First-principles data

Within r2SCAN, Ti2Ta2Nb2C3 (C2/m, monoclinic) (under uniaxial strain of -0.75% in the [100] direction) is found to have a maximum first-shell bond length around carbon of 2.200 Å and an average Poisson strain of 0.288 %.
Y2WMoSi2C (Cm, monoclinic) (under uniaxial strain of +1% in the [001] direction) was studied in r2SCAN, where its maximum first-shell bond length around carbon equals 2.015 Å and its average Poisson strain equals -0.297 %.
CH3N3O2S (P-1, triclinic) (under uniaxial strain of +1% in the [001] direction) was studied in HSE06+D3, where its maximum first-shell bond length around carbon equals 1.090 Å and its average Poisson strain equals -0.710 %.
Within r2SCAN, LuScMn4C4 (F222) (+2.4% biaxial strain in the (001) plane) is found to have a maximum first-shell bond length around carbon of 2.035 Å and a strain component in the direction normal to (001) of -2.388 %.